DFT results

Calculations on a neutral As interstitial in Ga10AlInP10As2 in P1 (24-atom cell, from the pure elements) with revPBE (remark: doubtful: it includes the strain energy of another functional's geometry) yield an energy of formation of 3.05 eV. With BLYP, we obtain for a neutral O interstitial in Sc2InAlO6 in R3 (40-atom cell, from the pure elements) (remark: doubtful: it includes the strain energy of another functional's geometry) an energy of formation of 2.28 eV.